DFT results

Formula, Symmetry, Case, Theory, Remark, "Binding energy of interstitial N to the vacancy (positive if they attract, without zero-point energy) [eV]", "Binding energy of interstitial N to the vacancy (positive if they attract, with zero-point energy from r2SCAN) [eV]"
W2C, P-31m, "nitrogen trapped by the carbon vacancy, minimum-energy V_C site, N neighbors: 6 W", r²SCAN+rVV10 on rescaled r²SCAN geometries, "not checked against measurements; the lowest interstitial has a host atom off its site, which may take a high barrier to reach; in the undisturbed crystal it would dissolve less, bind to vacancies more strongly and perhaps move faster; includes the vacancy's move to another kind of site", 1.13, 1.13